Computed values

formula; space group; case; functional; remark; ΔE_f [eV]
ZrTa2AlC2; P63/mmc; neutral Al vacancy, 48-atom cell, from the pure elements; DFT (PBEsol); -; 3.49
Au5Ag4Zn4; P-1; neutral Zn vacancy, 26-atom cell, from the pure elements; hybrid DFT (HSE06); doubtful: it includes the strain energy of another functional's geometry; 0.82
VMn2Se3; Pm; neutral manganese self-interstitial (Mn_i), 24-atom supercell, referenced to the pure elements; rVV10; -; 0.82
YNi3Si2; P63/mmc; neutral Si vacancy, 36-atom cell, from the pure elements; DFT (r2SCAN); -; 2.89